Computed values

Crystal	Symmetry	Case	Method	Remark	Result
F-terminated m-HfO2(-111) (18.3 F nm⁻²)	-	reaction Hf* + 4 F* + CF3COOH(g) → Hf vacancy + HfF3(CF3COO)(g) + HF(g) at a top Hf atom (originally bonded to already come out onto the surface, 6.3 Å from its site, and has 6 F), reconstructed surface, 1.31 nm² cell	rev-vdW-DF2//r2SCAN+rVV10	r2SCAN+rVV10 missed its lab check on which materials etch; the surface has many rebuilt forms, and lower ones may exist; the surface is metastable, as it has a lower form	net reaction energy per atom removed 2.56 eV
body-centered cubic molybdenum	-	Cr at a substitutional site	GGA-PBEsol	this method missed its lab check	ΔE^f (hydrostatic, ΔV/V_0 = -1.5%) -100 meV; ΔE^f (hydrostatic, ΔV/V_0 = +1.5%) 94 meV; E_f(ε) − E_f(0) for biaxial strain ε = -2% in the (110) plane -161 meV; E_f(ε) − E_f(0) for biaxial strain ε = +2% in the (110) plane 123 meV; change in defect formation energy at -1% strain under uniaxial stress along [100] -33 meV; change in defect formation energy at +1% strain under uniaxial stress along [100] 30 meV
HCOOH adsorbed on bare rutile TiO2(110)	-	coverage 0.87 per nm², reacted: split into CHO2 (on Ti) and H (on O), 1 O-H bond opened	r2SCAN+rVV10	depends on the slab's thickness; other products may be lower	adsorption energy of the reacted state relative to the gas-phase molecule (negative if exothermic) -2.24 eV
RhH(CO)4 + SiH4 → Rh(SiH3)(CO)4 + H2 silylation transition state in the gas phase	-	on the singlet surface	ωB97X-D3(BJ)	-	modulus of the imaginary frequency ω‡ 1274 1/cm; Hirshfeld charge of the first reactant fragment 0.23 e
monoclinic arsenic triselenide	P21/c, No. 14	substitutional La impurity at the As site, 4e site, 3 × Se at avg. 2.42 Å, all Δμ = 0 vs. the pure elements	r2SCAN+rVV10 with HSE06 band edges	not checked against measurements	formation energy with the Fermi level at midgap -4.46 eV; ground-state defect charge for E_F − E_V = E_g/2 0.00 e
gas-phase ionizing electron–Ni(OAc)2 collision yielding Ni(OAc) + OAc⁺ + 2e (fragment ion rearranged)	-	-	r2SCAN-D4//ωB97X-D3(BJ)	not checked against measurements; a ground state's spin is unsure	0 K thermochemical threshold energy 12.19 eV
Ru(EtCp)2 adsorbed on bare Ge(100), with buckled dimers (p(2×2))	-	intact molecule, surface coverage 0.78 nm^-2	r2SCAN+rVV10	this method missed its lab check	adsorption energy E_ads (negative = exothermic) -1.15 eV
wurtzite aluminum nitride	-	substitutional As impurity at the Al site, charge -1, spin 1/2, about Cs symmetry, nucleus: Al with 4 N at 1.82 to 1.91 Å, 3.43 Å from the atom with the most spin	DD-PBE0 on HSE06 geometries	this charge is never the stable one	aluminum-27 nuclear quadrupole coupling eQV_zz/h -4.54 MHz; N↑ − N↓ in the atom's Voronoi cell 0.008 electrons
reaction Ir(SiH3)(CO)2(g) + e⁻ → Ir(CO)2⁻(g) + SiH3⁺(g) + e⁻	-	-	ωB97M-V//ωB97X-D3(BJ)	not checked against measurements	0 K thermochemical threshold energy 9.05 eV
perovskite-structured SrHfO3	-	single-domain P-1 film, (110) orientation, biaxial strain of 0%, a ≤ b in pseudocubic notation, fixed cell at 0 K	GGA-PBEsol	not checked against measurements	mean static dielectric constant ε_0 30.2; through-thickness static relative permittivity 30.7; ε_a(0) 31.8; total (electronic + ionic) dielectric constant along b 29.6; static relative permittivity along the c axis 29.2
ordinary near-interfacial Si-Si bond in atomistic model 3 of SiO2 on a Si(001) substrate	-	1.5 Å deep in the Si from interface 1, site with 1 O and 3 Si bonds	HSE	one site in one model	net spin magnetic moment in charge state 0 0.00 Bohr magnetons; shortest distance between Si atoms on opposite sides of the vacancy, charge state 0 2.31 Å
surface reaction Al(C2H5)3* + TiCl4* → Al(C2H5)3Cl* + TiCl3* on the Al-terminated γ-TiAl(110) surface	-	-	r2SCAN+rVV10//rev-vdW-DF2	this method puts whole depositions too far uphill; the energy of spin polarization is rev-vdW-DF2's; the slab's lower magnetic state isn't used	energy of reaction with all species adsorbed separately 0.69 eV
low-density a-InGaZnO4 model with ρ = 5.24 g·cm⁻³	-	O atom (bonded to 3 In and 1 Ga; to 2 In and 1 Ga without the defect; 2.63 Å from the defect) at an O vacancy holding one H (charge -1; as H on metal; the missing O was bonded to 2 In and 1 Ga; nearest metals Ga at 1.8 Å, In at 2.2 Å, In at 2.5 Å, Ga at 3.2 Å and In at 3.5 Å)	LAK on r2SCAN geometries	such values missed their lab check; a learned potential made the glass; metals trap two of the electrons, and in HSE06 such forms are almost never as stable as charge +1; includes a lasting rearrangement of the glass	C_Q(¹⁷O) 3.15 MHz
the second intermediate in the aqueous cleavage of the Al-Sb bond of Al(OH)2(H2O)-SbH2 (a cluster model of AlSb) by HCl	-	3 further explicit waters, etchant at 1 mol/L, its parts already together, a path on which the metal first binds the new group; at this point: with the bond broken and a new group other than water on the metal	ωB97M-V/SMD//B3LYP-D4	-	Wiberg bond order between the central Al and the leaving Sb 0.04; IAO charge on the central Al atom 1.44 e; leaving Sb atom charge (IAO) -0.48 e; Al-Cl WBO (newly formed bond) 0.85
gas-phase reaction SMe → S + Me	-	-	r2SCAN-D4//PBE0-D3(BJ)	not checked against measurements	enthalpy of bond dissociation at 298 K 300.8 kJ/mol
gaseous CoCp(CO)(PH3)	-	name: carbonyl(cyclopentadienyl)(phosphine)cobalt	ωB97M-V without VV10//ωB97X-D3(BJ)	-	dipole moment 2.31 D
carbon	Fd-3m, No. 227	F at a substitutional site, charge state -1, 2 unpaired electrons	HSE	from a small supercell, whose images affect the defect strongly	minimum principal value of the onsite force-constant tensor Φ_ii of the fluorine atom 9.8 eV/Å²; intermediate principal value of the onsite force-constant tensor Φ_ii of the fluorine atom 9.8 eV/Å²; on-site spring constant k_max of fluorine in the direction of greatest stiffness 51.3 eV/Å²
the reaction CH3OH* → CH2OH* + H* on Pt(111)	-	-	RPBE//rev-vdW-DF2	-	transition-state energy relative to the adsorbed reactant 0.71 eV; transition-state energy referenced to the vapour-phase reactant 0.77 eV
polar orthorhombic (Pca21) ZrO2 with Y on 6.25% of the cation sites and compensating vacancies on 1.56% of the O sites, with the dopants filling adjacent cation planes in turn, normal to the polar phase's b axis	-	stress-free, Zr30Y2O63 cell, single domain, axis 1 the long one and 3 along the polarization as counted from fluorite	DFT-LDA	not checked against measurements	elastic tensor component C44 81 GPa; elastic tensor component C55 80 GPa; elastic tensor component C66 115 GPa
the gas-phase reaction H2O + Si(OCH3)(OSiH3)3 → Si(OH)(OSiH3)3 + CH3OH	-	second reactant: a molecular model of a methoxy group; surface modeled: silica	ωB97M-V//ωB97X-D3(BJ)	not checked against measurements	enthalpy of reaction at 298 K 5.6 kJ/mol; reaction free energy ΔG at 100 °C and 1 bar -0.8 kJ/mol; reaction free energy ΔG at 200 °C and 1 bar -3.1 kJ/mol; reaction free energy ΔG at 300 °C and 1 bar -5.4 kJ/mol; reaction free energy ΔG at 400 °C and 1 bar -7.9 kJ/mol
4-layer stack of InSe in AbbA BccB CaaC AbbA stacking	-	site order: bottom to top, uppercase = anion	HSE06 on r2SCAN+rVV10 geometries	not checked against measurements; rough at this method's coarser settings	change in average atomic-site electrostatic potential from layer 1 to layer 2 (numbered from the bottom up) 14.0 mV; change in average atomic-site electrostatic potential from layer 2 to layer 3 (numbered from the bottom up) 0.7 mV; change in average atomic-site electrostatic potential from layer 3 to layer 4 (numbered from the bottom up) -13.0 mV
cyclo[CCHCHCHCH]* → cyclo[CCCHCHCH]* + H* on the Si-terminated (110) surface of Mo3Si	-	-	optB88-vdW//rev-vdW-DF2	the same calculation in rev-vdW-DF2 missed its lab check	transition-state energy relative to the adsorbed reactant 1.08 eV
Ag	Fm-3m	jump of one solute Ti atom into a neighboring Ag vacancy, 2.9 Å jump with fractional vector 0, 0.5, 0.5	RPBE	not checked against measurements; not relaxed in its magnetic state	activation barrier for the jump 0.56 eV
O/Ru(0001) at 0.25 ML coverage	-	-	r2SCAN+rVV10	the slab's magnetism may be an artefact; the added element's arrangement is assumed	work function 5.30 eV
amorphous In-Ga-Zn oxide (In:Ga:Zn = 2:2:1)	-	O atom (neighbours Ga at 1.84 Å (which has 4 O), Zn at 1.88 Å (4 O), In at 2.13 Å (5 O); 3.94 Å from the defect) at interstitial H (charge -1; as H on metal; nearest metals Zn at 1.7 Å, Ga at 1.7 Å, Ga at 3.1 Å, Ga at 3.4 Å and Zn at 3.5 Å)	r2SCAN ΔSCF	not checked against measurements; a learned potential made the glass; usually not the lowest form at this charge; without the cell's charged background, about 0.2 eV higher per unit of positive charge	ΔE_B(O 1s) with respect to the pristine-film O average -0.16 eV
α-alumina	R-3c, No. 167	substitutional Rh impurity at the Al site, each chemical potential set to the energy per atom of the pure element	HSE	a hybrid suits this metal reservoir poorly; not checked against measurements	E_f(q = -2, E_F = E_VBM) 17.53 eV; E_f(q = -4, E_F = E_VBM) 32.87 eV
tungsten on the indium site near the interface of a-HfO2 on a-In3GaZn2O8	-	1.3 Å from interface 1 on the amorphous In3GaZn2O8 side	HISS	one site in one model; shallow levels aren't counted; includes a wider rearrangement of the stack	stable charge state at the VBM of amorphous In3GaZn2O8 3 e; stable defect charge for the Fermi level at the bottom of the conduction band of amorphous In3GaZn2O8 0.00 e
hydrolytic Si–N scission by the acid H3O⁺(aq) in a Si(OH)2F-NHSiH3 cluster representing silicon nitride	-	1 M etchant, 3 more waters treated explicitly, associative channel	r2SCAN-D4/SMD//B3LYP-D4	this method missed its lab check; the change with temperature is unreliable; ωB97M-V's Si-N barriers are far below those from measured etch rates	decadic logarithm of the Eyring–Polanyi rate per bond in s⁻¹ at 80 °C with etchant at 1 mol dm⁻³ 4.4; decadic logarithm of the Eyring–Polanyi rate per bond in s⁻¹ at 160 °C with etchant at 1 mol dm⁻³ 4.1
P in place of one Si atom 4.5 Å below the Mo/Si-terminated tetragonal MoSi2(110) surface	-	-	rev-vdW-DF2	this method missed its lab check on pure metals	reaction energy of P-for-Si substitution by PH3 gas, with 3/2 H2(g) and solid Si as by-products -0.22 eV
the gas-phase dissociative electron attachment e⁻ + Hf(MeCp)2Me(OMe) → Hf(MeCp)Me(OMe) + MeCp⁻	-	-	r2SCAN-D4//ωB97X-D3(BJ)	not checked against measurements	0 K thermochemical threshold energy 2.32 eV
Mo((CH3)3CN)2(N(CH3)2)(NH3) adsorbed on Mo/N-terminated β-Mo2N(001)	-	-	rev-vdW-DF2	the program warned about an electronic state; some starts fell apart, so it may be short-lived	Bader net charge Q_ads -0.95 e; ΔΦ_ads at an area of 1.62 nm² per adsorbate -1.09 eV; highest-frequency harmonic mode of the adsorbate 3349 1/cm
gaseous RuCl2(OH)⁺	-	triplet, cation of: dichloro(hydroxo)ruthenium	ωB97X-D3(BJ)	-	Ru(center)–Cl(ligand) distance 2.101 Å; distance between Ru and O 1.762 Å; θ(Cl–Ru–Cl) 113 °; angle Cl-Ru-O 120 °